Relaxed structures from a DFT study of As on N's site at the threading edge (a-type) dislocation in AlN (P63mc)

They can include metastable forms and reference structures, such as a clean host or a free molecule. Learned potentials proposed many of the starting structures, and made any amorphous part.

The host after the guest has left (340 Al and 340 N atoms), relaxed in r2SCAN:
680
Lattice="26.4386 0 -0.0002 1.6211 26.9622 -0.0001 0 0 9.9566" pbc="T T T"
Al 20.935 19.035 0.001
Al 23.447 19.013 0.004
Al 20.374 21.883 0.014
Al 23.941 21.856 0.008
N 8.977 9.052 1.822
N 22.186 16.223 1.842
N 18.917 0.199 1.899
N 22.185 0.172 1.899
N 15.621 0.335 1.9
N 25.478 0.255 1.899
N 2.365 0.413 1.898
N 12.297 0.53 1.901
N 5.693 0.579 1.9
N 8.995 0.64 1.901
N 20.566 2.825 1.895
N 23.806 2.838 1.895
N 0.638 2.933 1.897
N 17.321 2.896 1.897
N 3.955 3.095 1.899
N 14.032 3.052 1.9
N 7.321 3.293 1.902
N 10.678 3.27 1.902
N 19.004 5.514 1.893
N 22.186 5.48 1.891
N 25.378 5.524 1.893
N 2.164 5.647 1.898
N 15.8 5.627 1.898
N 12.525 5.833 1.906
N 5.461 5.862 1.906
N 8.98 6.237 1.932
N 20.655 8.182 1.883
N 23.722 8.184 1.883
N 17.61 8.277 1.884
N 26.775 8.281 1.884
N 3.331 8.47 1.88
N 14.622 8.456 1.882
N 11.748 8.728 1.859
N 6.201 8.755 1.857
N 19.206 10.946 1.876
N 22.188 10.877 1.874
N 25.173 10.944 1.876
N 1.677 11.135 1.878
N 16.266 11.133 1.879
N 4.581 11.38 1.872
N 13.364 11.367 1.873
N 7.48 11.619 1.858
N 10.474 11.613 1.859
N 20.713 13.6 1.865
N 23.662 13.595 1.865
N 17.803 13.809 1.876
N 26.574 13.8 1.874
N 3.046 14.036 1.877
N 14.894 14.036 1.877
N 5.978 14.24 1.872
N 11.969 14.237 1.872
N 8.975 14.308 1.87
N 25.046 16.446 1.866
N 19.329 16.465 1.868
N 1.505 16.698 1.878
N 16.43 16.71 1.879
N 4.454 16.885 1.878
N 13.486 16.89 1.878
N 7.46 16.982 1.877
N 10.485 16.983 1.878
N 20.902 19.124 1.856
N 23.476 19.108 1.855
N 26.294 19.344 1.875
N 18.072 19.367 1.876
N 2.831 19.515 1.881
N 15.1 19.534 1.882
N 5.885 19.627 1.883
N 12.054 19.638 1.883
N 8.972 19.67 1.883
N 20.396 21.848 1.905
N 23.929 21.826 1.906
N 27.315 22.04 1.898
N 17.03 22.08 1.899
N 4.149 22.202 1.893
N 13.779 22.237 1.894
N 7.371 22.297 1.892
N 10.573 22.31 1.892
N 22.166 24.464 1.903
N 25.492 24.533 1.902
N 18.842 24.58 1.903
N 2.395 24.708 1.898
N 15.514 24.781 1.899
N 5.702 24.865 1.896
N 8.974 24.948 1.896
N 12.231 24.919 1.897
Al 22.186 20.652 2.374
Al 18.931 2.006 2.475
Al 22.186 1.978 2.475
Al 15.65 2.141 2.476
Al 25.457 2.055 2.476
Al 2.326 2.208 2.476
Al 12.325 2.339 2.477
Al 5.665 2.385 2.476
Al 8.995 2.457 2.476
Al 20.587 4.623 2.477
Al 23.79 4.635 2.477
Al 0.577 4.727 2.478
Al 17.378 4.695 2.478
Al 14.127 4.848 2.48
Al 3.851 4.885 2.481
Al 7.22 5.09 2.498
Al 10.786 5.063 2.503
Al 19.102 7.31 2.481
Al 22.188 7.275 2.479
Al 25.28 7.32 2.481
Al 1.906 7.439 2.483
Al 16.047 7.422 2.483
Al 4.899 7.628 2.485
Al 13.058 7.605 2.485
Al 7.714 7.933 2.493
Al 10.225 7.91 2.49
Al 20.678 9.972 2.479
Al 23.699 9.973 2.479
Al 17.681 10.072 2.48
Al 26.701 10.075 2.48
Al 3.212 10.268 2.478
Al 14.735 10.257 2.478
Al 6.11 10.53 2.475
Al 11.836 10.509 2.474
Al 8.975 10.752 2.473
Al 19.205 12.729 2.477
Al 22.186 12.653 2.475
Al 25.17 12.726 2.477
Al 1.661 12.931 2.476
Al 16.281 12.932 2.477
Al 4.572 13.168 2.476
Al 13.371 13.159 2.476
Al 7.492 13.371 2.478
Al 10.456 13.366 2.478
Al 20.699 15.362 2.473
Al 23.67 15.355 2.473
Al 17.808 15.602 2.475
Al 26.567 15.589 2.475
Al 3.035 15.83 2.477
Al 14.904 15.832 2.477
Al 5.981 16.015 2.478
Al 11.962 16.013 2.478
Al 8.973 16.079 2.478
Al 22.184 17.953 2.454
Al 24.955 18.227 2.467
Al 19.416 18.252 2.468
Al 1.398 18.491 2.476
Al 16.533 18.507 2.477
Al 4.389 18.67 2.476
Al 13.548 18.677 2.477
Al 7.439 18.764 2.476
Al 10.505 18.765 2.476
Al 18.624 21.105 2.452
Al 25.715 21.075 2.451
Al 2.568 21.287 2.468
Al 15.351 21.31 2.469
Al 5.787 21.409 2.472
Al 12.153 21.422 2.473
Al 8.974 21.455 2.474
Al 20.485 23.648 2.464
Al 23.841 23.627 2.465
Al 27.207 23.824 2.471
Al 17.131 23.87 2.471
Al 4.084 23.988 2.473
Al 13.84 24.029 2.473
Al 7.354 24.087 2.474
Al 10.594 24.102 2.474
Al 22.167 26.284 2.472
Al 25.466 26.341 2.473
Al 18.868 26.391 2.472
Al 2.355 26.501 2.474
Al 15.545 26.583 2.474
Al 5.68 26.661 2.474
Al 8.974 26.749 2.474
Al 12.247 26.723 2.474
N 7.684 7.838 4.345
N 10.258 7.822 4.345
N 8.974 10.722 4.331
N 20.687 15.333 4.348
N 23.681 15.326 4.347
N 22.183 17.893 4.311
N 19.413 18.217 4.348
N 24.959 18.19 4.346
N 18.93 2.026 4.386
N 22.187 1.998 4.386
N 25.459 2.08 4.385
N 2.328 2.237 4.387
N 15.647 2.164 4.388
N 5.669 2.412 4.392
N 12.319 2.366 4.392
N 8.995 2.481 4.393
N 20.588 4.635 4.381
N 23.79 4.649 4.381
N 0.573 4.744 4.382
N 17.382 4.708 4.383
N 3.846 4.906 4.387
N 14.131 4.865 4.388
N 7.231 5.119 4.395
N 10.765 5.098 4.395
N 19.106 7.308 4.372
N 22.189 7.276 4.373
N 25.275 7.319 4.372
N 1.891 7.431 4.37
N 16.061 7.411 4.371
N 4.866 7.602 4.364
N 13.089 7.579 4.365
N 20.675 9.962 4.367
N 23.701 9.964 4.366
N 17.675 10.055 4.368
N 26.706 10.061 4.367
N 3.217 10.248 4.367
N 14.73 10.235 4.368
N 6.114 10.5 4.356
N 11.832 10.48 4.357
N 22.186 12.637 4.359
N 19.192 12.708 4.362
N 25.183 12.706 4.361
N 1.676 12.909 4.366
N 16.266 12.909 4.367
N 4.586 13.146 4.364
N 13.357 13.136 4.365
N 10.448 13.345 4.354
N 7.499 13.351 4.354
N 17.796 15.578 4.362
N 26.579 15.566 4.361
N 3.045 15.811 4.367
N 14.894 15.812 4.368
N 5.988 16.002 4.365
N 11.955 15.999 4.365
N 8.973 16.068 4.364
N 1.391 18.476 4.37
N 16.539 18.49 4.371
N 4.386 18.664 4.373
N 13.551 18.669 4.373
N 7.439 18.762 4.373
N 10.505 18.763 4.373
N 22.181 20.709 4.421
N 18.635 21.112 4.395
N 25.7 21.083 4.395
N 2.558 21.298 4.387
N 15.361 21.318 4.387
N 5.783 21.421 4.382
N 12.157 21.431 4.382
N 8.974 21.465 4.381
N 20.483 23.675 4.391
N 23.84 23.653 4.391
N 17.129 23.894 4.389
N 27.206 23.851 4.388
N 4.084 24.013 4.386
N 13.84 24.049 4.386
N 7.355 24.108 4.384
N 10.595 24.121 4.384
N 22.166 26.305 4.39
N 18.864 26.415 4.39
N 25.468 26.367 4.388
N 2.358 26.532 4.387
N 15.54 26.61 4.389
N 5.683 26.69 4.388
N 12.244 26.746 4.388
N 8.976 26.773 4.388
Al 12.537 5.84 4.941
Al 5.446 5.87 4.94
Al 8.975 6.293 4.863
Al 8.976 8.993 4.943
Al 18.914 0.223 4.963
Al 22.187 0.196 4.963
Al 25.481 0.284 4.963
Al 2.368 0.444 4.963
Al 15.616 0.362 4.963
Al 5.695 0.604 4.962
Al 12.293 0.554 4.962
Al 8.994 0.661 4.961
Al 20.567 2.843 4.963
Al 17.321 2.917 4.962
Al 23.807 2.859 4.963
Al 0.638 2.958 4.962
Al 3.954 3.121 4.96
Al 14.03 3.075 4.96
Al 7.321 3.318 4.954
Al 10.676 3.297 4.954
Al 19.008 5.524 4.962
Al 22.187 5.491 4.963
Al 25.374 5.536 4.961
Al 15.81 5.635 4.958
Al 2.154 5.659 4.957
Al 20.656 8.18 4.966
Al 23.721 8.182 4.965
Al 17.613 8.268 4.966
Al 26.772 8.275 4.965
Al 14.628 8.439 4.966
Al 3.325 8.454 4.965
Al 6.206 8.719 4.957
Al 11.744 8.693 4.957
Al 19.198 10.932 4.967
Al 22.188 10.866 4.967
Al 25.18 10.931 4.967
Al 1.687 11.116 4.966
Al 16.257 11.113 4.966
Al 13.352 11.343 4.964
Al 4.593 11.356 4.964
Al 7.49 11.59 4.962
Al 10.461 11.583 4.962
Al 20.705 13.58 4.967
Al 23.669 13.575 4.967
Al 17.79 13.786 4.965
Al 26.588 13.778 4.965
Al 3.061 14.015 4.966
Al 14.879 14.013 4.966
Al 5.99 14.22 4.966
Al 11.955 14.216 4.966
Al 8.974 14.292 4.964
Al 22.186 16.193 4.962
Al 19.324 16.436 4.963
Al 25.05 16.416 4.964
Al 1.51 16.677 4.967
Al 16.425 16.688 4.967
Al 4.46 16.87 4.969
Al 13.48 16.873 4.969
Al 7.462 16.973 4.968
Al 10.483 16.973 4.968
Al 20.935 19.036 4.979
Al 23.446 19.013 4.982
Al 18.103 19.34 4.974
Al 26.262 19.318 4.974
Al 2.816 19.506 4.972
Al 15.114 19.523 4.972
Al 5.881 19.626 4.97
Al 12.059 19.635 4.97
Al 8.972 19.67 4.969
Al 20.374 21.882 4.992
Al 23.941 21.856 4.987
Al 17.034 22.098 4.969
Al 27.31 22.061 4.97
Al 4.146 22.219 4.967
Al 7.371 22.311 4.966
Al 10.574 22.323 4.966
Al 13.783 22.25 4.967
Al 22.165 24.488 4.965
Al 18.836 24.606 4.966
Al 25.495 24.561 4.965
Al 2.396 24.738 4.966
Al 15.511 24.805 4.965
Al 5.704 24.89 4.965
Al 12.23 24.939 4.964
Al 8.975 24.968 4.964
N 11.748 8.728 6.837
N 6.201 8.755 6.835
N 8.977 9.052 6.801
N 7.48 11.619 6.837
N 10.474 11.613 6.837
N 20.713 13.6 6.844
N 23.662 13.594 6.843
N 8.975 14.308 6.848
N 22.186 16.223 6.82
N 25.046 16.445 6.844
N 19.329 16.465 6.846
N 20.902 19.123 6.834
N 23.476 19.108 6.834
N 18.917 0.199 6.878
N 22.185 0.172 6.877
N 15.621 0.335 6.879
N 25.478 0.255 6.877
N 2.365 0.413 6.876
N 12.297 0.53 6.879
N 5.693 0.579 6.878
N 8.995 0.64 6.88
N 20.566 2.825 6.873
N 23.806 2.838 6.874
N 0.638 2.933 6.875
N 17.321 2.896 6.875
N 3.955 3.095 6.877
N 14.032 3.052 6.878
N 7.321 3.293 6.88
N 10.678 3.27 6.88
N 19.004 5.514 6.871
N 22.186 5.48 6.87
N 25.378 5.524 6.871
N 2.164 5.647 6.876
N 15.8 5.627 6.876
N 12.525 5.833 6.884
N 5.461 5.862 6.885
N 8.98 6.237 6.91
N 20.655 8.182 6.862
N 23.722 8.184 6.862
N 17.61 8.277 6.862
N 26.775 8.281 6.862
N 3.331 8.47 6.859
N 14.622 8.456 6.86
N 19.206 10.946 6.854
N 22.188 10.877 6.853
N 25.173 10.944 6.854
N 1.677 11.135 6.856
N 16.266 11.133 6.857
N 4.581 11.38 6.851
N 13.364 11.367 6.852
N 17.803 13.809 6.854
N 26.574 13.8 6.853
N 3.046 14.036 6.855
N 14.894 14.036 6.856
N 5.978 14.24 6.85
N 11.969 14.237 6.851
N 1.505 16.698 6.856
N 16.43 16.71 6.857
N 4.454 16.885 6.856
N 13.486 16.89 6.857
N 7.46 16.982 6.856
N 10.485 16.983 6.856
N 26.294 19.344 6.853
N 18.072 19.367 6.855
N 2.831 19.515 6.86
N 15.1 19.534 6.86
N 5.885 19.627 6.861
N 12.054 19.638 6.862
N 8.972 19.67 6.862
N 20.396 21.848 6.884
N 23.93 21.826 6.884
N 27.315 22.04 6.876
N 17.03 22.08 6.877
N 4.149 22.202 6.871
N 13.779 22.237 6.872
N 7.371 22.297 6.87
N 10.573 22.31 6.87
N 22.166 24.464 6.882
N 25.492 24.533 6.881
N 18.842 24.58 6.881
N 2.395 24.708 6.876
N 15.514 24.781 6.877
N 5.702 24.865 6.874
N 8.974 24.948 6.875
N 12.231 24.919 6.876
Al 22.184 17.953 7.432
Al 24.955 18.227 7.446
Al 19.416 18.252 7.446
Al 22.185 20.652 7.352
Al 18.624 21.105 7.43
Al 25.715 21.075 7.429
Al 2.568 21.287 7.446
Al 15.351 21.31 7.447
Al 20.485 23.648 7.443
Al 23.841 23.627 7.443
Al 27.207 23.824 7.449
Al 17.131 23.87 7.449
Al 22.167 26.284 7.45
Al 18.931 2.006 7.453
Al 22.186 1.978 7.453
Al 15.65 2.141 7.454
Al 25.457 2.055 7.454
Al 2.326 2.208 7.455
Al 12.325 2.339 7.455
Al 5.665 2.385 7.455
Al 8.995 2.457 7.454
Al 20.587 4.623 7.455
Al 23.79 4.635 7.456
Al 0.577 4.727 7.457
Al 17.378 4.695 7.456
Al 14.127 4.848 7.459
Al 3.851 4.885 7.459
Al 7.22 5.09 7.476
Al 10.786 5.063 7.481
Al 19.102 7.31 7.459
Al 22.188 7.275 7.458
Al 25.28 7.32 7.459
Al 1.906 7.439 7.461
Al 16.047 7.422 7.461
Al 4.899 7.628 7.463
Al 13.058 7.605 7.463
Al 7.714 7.933 7.472
Al 10.225 7.91 7.468
Al 20.678 9.972 7.457
Al 23.699 9.973 7.457
Al 17.681 10.072 7.458
Al 26.701 10.075 7.458
Al 3.212 10.268 7.457
Al 14.735 10.257 7.457
Al 6.11 10.53 7.453
Al 11.836 10.509 7.452
Al 8.975 10.752 7.451
Al 19.205 12.729 7.455
Al 22.186 12.653 7.453
Al 25.17 12.726 7.455
Al 1.661 12.931 7.455
Al 16.281 12.932 7.455
Al 4.572 13.168 7.454
Al 13.371 13.159 7.454
Al 7.492 13.371 7.456
Al 10.456 13.366 7.456
Al 20.699 15.362 7.451
Al 23.67 15.355 7.451
Al 17.808 15.602 7.453
Al 26.567 15.589 7.453
Al 3.035 15.83 7.455
Al 14.904 15.832 7.455
Al 5.981 16.015 7.456
Al 11.962 16.013 7.456
Al 8.973 16.079 7.456
Al 1.397 18.491 7.455
Al 16.533 18.507 7.455
Al 4.389 18.67 7.455
Al 13.548 18.677 7.455
Al 7.439 18.764 7.455
Al 10.505 18.765 7.455
Al 5.787 21.409 7.451
Al 12.153 21.422 7.451
Al 8.974 21.455 7.452
Al 4.084 23.988 7.451
Al 13.84 24.029 7.452
Al 7.354 24.087 7.452
Al 10.594 24.102 7.452
Al 25.466 26.341 7.451
Al 18.868 26.391 7.451
Al 2.355 26.501 7.453
Al 15.545 26.583 7.452
Al 5.68 26.661 7.452
Al 8.974 26.749 7.452
Al 12.247 26.723 7.452
N 1.891 7.431 9.349
N 16.061 7.411 9.35
N 4.866 7.602 9.343
N 13.089 7.579 9.344
N 7.684 7.838 9.323
N 10.258 7.822 9.323
N 20.675 9.962 9.345
N 23.701 9.964 9.345
N 17.675 10.055 9.346
N 26.706 10.061 9.345
N 3.217 10.248 9.345
N 14.73 10.235 9.346
N 6.114 10.5 9.334
N 11.832 10.48 9.335
N 8.974 10.722 9.309
N 22.186 12.637 9.337
N 19.192 12.708 9.34
N 25.183 12.706 9.339
N 1.676 12.909 9.344
N 16.266 12.909 9.345
N 4.586 13.146 9.342
N 13.357 13.136 9.343
N 10.448 13.345 9.333
N 7.499 13.351 9.332
N 20.687 15.333 9.326
N 23.681 15.326 9.326
N 17.796 15.578 9.341
N 26.579 15.566 9.34
N 3.045 15.811 9.346
N 14.894 15.812 9.346
N 5.988 16.002 9.343
N 11.955 15.999 9.343
N 8.973 16.068 9.342
N 22.183 17.893 9.29
N 19.413 18.217 9.326
N 24.96 18.19 9.324
N 1.391 18.476 9.348
N 16.539 18.49 9.349
N 18.93 2.026 9.365
N 22.187 1.998 9.364
N 25.459 2.08 9.363
N 2.328 2.237 9.365
N 15.647 2.164 9.366
N 5.669 2.412 9.37
N 12.319 2.366 9.371
N 8.995 2.481 9.371
N 20.588 4.635 9.359
N 23.79 4.649 9.359
N 0.573 4.744 9.361
N 17.382 4.708 9.361
N 3.846 4.906 9.366
N 14.131 4.865 9.366
N 7.231 5.119 9.373
N 10.765 5.098 9.373
N 19.106 7.308 9.351
N 22.189 7.276 9.351
N 25.275 7.319 9.35
N 4.386 18.664 9.351
N 13.551 18.669 9.351
N 7.439 18.762 9.351
N 10.505 18.763 9.351
N 22.182 20.709 9.399
N 18.636 21.112 9.373
N 25.7 21.083 9.374
N 2.558 21.298 9.366
N 15.361 21.318 9.365
N 5.783 21.421 9.361
N 12.157 21.431 9.36
N 8.974 21.465 9.359
N 20.483 23.675 9.369
N 23.84 23.653 9.37
N 17.129 23.894 9.367
N 27.206 23.851 9.366
N 4.084 24.013 9.364
N 13.84 24.049 9.364
N 7.355 24.108 9.363
N 10.595 24.121 9.363
N 22.166 26.305 9.369
N 18.864 26.415 9.368
N 25.468 26.367 9.367
N 2.357 26.532 9.365
N 15.54 26.61 9.368
N 5.683 26.69 9.366
N 12.244 26.746 9.367
N 8.976 26.773 9.366
Al 8.975 6.293 9.841
Al 18.914 0.223 9.941
Al 22.187 0.196 9.941
Al 25.481 0.284 9.941
Al 2.368 0.444 9.942
Al 15.616 0.362 9.941
Al 5.695 0.604 9.94
Al 12.293 0.554 9.94
Al 8.994 0.661 9.939
Al 20.567 2.843 9.941
Al 17.321 2.917 9.941
Al 23.807 2.859 9.941
Al 0.638 2.958 9.94
Al 3.954 3.121 9.938
Al 14.03 3.075 9.938
Al 7.321 3.318 9.932
Al 10.676 3.297 9.932
Al 19.008 5.524 9.94
Al 22.187 5.491 9.941
Al 25.374 5.536 9.939
Al 15.81 5.635 9.936
Al 2.154 5.659 9.935
Al 12.537 5.84 9.919
Al 5.446 5.87 9.918
Al 20.656 8.18 9.944
Al 23.721 8.182 9.944
Al 17.613 8.268 9.944
Al 26.772 8.275 9.944
Al 14.628 8.439 9.944
Al 3.325 8.454 9.944
Al 6.206 8.719 9.935
Al 11.744 8.693 9.935
Al 8.976 8.993 9.921
Al 19.198 10.932 9.945
Al 22.188 10.866 9.945
Al 25.18 10.931 9.945
Al 1.687 11.116 9.944
Al 16.257 11.113 9.944
Al 13.352 11.343 9.942
Al 4.593 11.356 9.942
Al 7.49 11.59 9.94
Al 10.461 11.583 9.94
Al 20.705 13.58 9.945
Al 23.669 13.575 9.945
Al 17.79 13.786 9.943
Al 26.588 13.778 9.943
Al 3.061 14.015 9.944
Al 14.879 14.013 9.944
Al 5.99 14.22 9.944
Al 11.955 14.216 9.944
Al 8.974 14.292 9.943
Al 22.186 16.193 9.94
Al 19.325 16.436 9.942
Al 25.05 16.416 9.942
Al 1.51 16.677 9.946
Al 16.425 16.688 9.946
Al 4.46 16.87 9.947
Al 13.48 16.873 9.947
Al 7.462 16.973 9.946
Al 10.483 16.973 9.946
Al 5.881 19.626 9.948
Al 12.059 19.635 9.948
Al 8.972 19.67 9.947
Al 17.033 22.098 9.948
Al 27.31 22.061 9.948
Al 4.146 22.219 9.946
Al 7.371 22.311 9.945
Al 10.574 22.323 9.945
Al 13.783 22.25 9.945
Al 22.166 24.488 9.943
Al 18.836 24.606 9.944
Al 25.495 24.561 9.944
Al 2.396 24.738 9.944
Al 15.511 24.805 9.943
Al 5.704 24.89 9.943
Al 12.23 24.939 9.942
Al 8.975 24.968 9.942
Al 18.103 19.34 9.952
Al 26.262 19.318 9.952
Al 2.816 19.506 9.951
Al 15.114 19.523 9.95
